Calculated properties

hybrid DFT (HSE06) run on monoclinic hafnium oxide, Mg dopant on a Hf site paired with an Y dopant on a Hf site (MgHf–YHf) (remark: the host may rearrange around Mg_Hf–Y_Hf(+2)) finished: net spin moment (charge +2) = 3 μB
hybrid DFT (HSE06) run on wurtzite gallium nitride, Mn dopant on a Ga site paired with the F interstitial (Mn_Ga–F_i) (remark: Mn_Ga–F_i can rearrange into a lower defect) finished: net spin moment (charge +2) = 1 μB, net spin moment (charge +1) = 2 μB, net spin moment (charge 0) = 3 μB, net spin moment (charge -1) = 4 μB, net spin moment (charge -2) = 5 μB
hybrid DFT (HSE06) run on alpha-quartz silica, Cu interstitial (Cu_i) (remark: the host may rearrange around Cu_i(-1)) finished: net spin moment (charge -1) = 0 μB
hybrid DFT (HSE06) run on m-zirconia, Nb dopant on a Zr site paired with a vacant Zr site (NbZr–VZr) (remark: the host may rearrange around Nb_Zr–v_Zr(0)) finished: net spin moment (charge 0) = 1 μB